Simulation summary

According to HSE06 on r2SCAN geometries, C-doped Ge (Fd-3m, 6.8×10²⁰ cm⁻³, 1.56 at.% substitutional C) (periodic array of neutral dopants, at the undoped r2SCAN lattice, no spin-orbit coupling, conduction band edge taken at L) (remark: not checked against measurements; other states lie between the host-like edges) has a calculated minimum filled-to-empty band gap E_gap of the doped material across the Brillouin-zone sampling points of 0.194 eV.